Calculated properties

HSE06 hybrid DFT run on H interstitial in low-density amorphous InGaZnO4 (4.75 g/cm³), mean over 7 sites with 1 In + 2 Zn around the hydroxyl's O (remark: a learned potential made the glass; not checked against measurements) finished: minimum activation energy for a single proton jump to another O, charge state +1 = 0.77 eV
HISS run on an O vacancy in amorphous In-Ga-Zn oxide (In:Ga:Zn = 1:4:1), mean over sites (remark: a learned potential made the glass; not checked against measurements; in r2SCAN it would probably ionise first at most sites; a larger cell would probably lower r2SCAN's barrier at most sites) finished: lowest single-step vacancy migration energy, charge state 0 = 2.39 eV